Computed values

At the HSE level, neutral interstitial P in hexagonal AlCa3Na3P4 [P63mc] (supercell of 44 atoms) shows a theoretical HOMO-LUMO gap of 0.722 eV, a net magnetic moment of the simulation cell (spin only) of 1 Bohr magnetons and a maximum site-projected spin moment of 0.248 Bohr magnetons.